- Sc in place of one Al atom 5.8 Å below the Al-terminated RuAl(100) surface: rev-vdW-DF2 height of Sc above the clean surface's top atoms -5.77 Å, displacement of Sc from the lattice site 0.03 Å, distance from Sc to the nearest Ru 2.66 Å, distance from Sc to the nearest Al 2.98 Å, Bader charge of Sc 1.36 e, largest displacement of a host atom 0.10 Å